Computed values

| Crystal | Case | Theory | Remark | Result |
|---|---|---|---|---|
| HBr adsorbed on α-cristobalite SiO2(101) with 4.9 Si-H per nm² | coverage 0.61 per nm², intact | r2SCAN+rVV10 | - | deformation energy of the surface 0.02 eV; deformation energy of the adsorbate 0.00 eV; interaction energy of the deformed adsorbate and surface -0.27 eV; nonlocal dispersion term of the adsorption energy -0.11 eV; zero-point energy change on adsorption 0.04 eV; highest harmonic wavenumber of the adsorbate 2495 cm-1 |
| AlBr2I on aluminum-terminated D0₂₃-structured ZrAl3(110) | - | detailed balance with unit sticking on RPBE//rev-vdW-DF2 | the same calculation in rev-vdW-DF2 missed its lab check on binding energies | log10 of the desorption rate constant in s⁻¹ (200 °C) 2.0; log10 of the desorption rate constant in s⁻¹ (300 °C) 4.6; log10 of the desorption rate constant in s⁻¹ (400 °C) 6.4 |
| amorphous In-Zn oxide (In:Zn = 1:2) | O atom (bonded to 2 In and 2 Zn at 1.92 to 2.23 Å), defect-free, quenched sample 4 | r2SCAN with semicore states | such values missed their lab check; a learned potential made the glass | quadrupole coupling C_Q of ¹⁷O -1.66 MHz |
| polar orthorhombic (Pca21) HfO2 with La on 3.12% of the cation sites, Y on 3.12% of the cation sites and compensating vacancies on 1.56% of the O sites | stress-free, one quasi-random Hf30LaYO63 cell, uniform polarization reversal through the tetragonal structure | HSE06 on r2SCAN+rVV10 geometries | not checked against measurements; the tetragonal structure is distorted | switching barrier 59.9 meV per formula unit |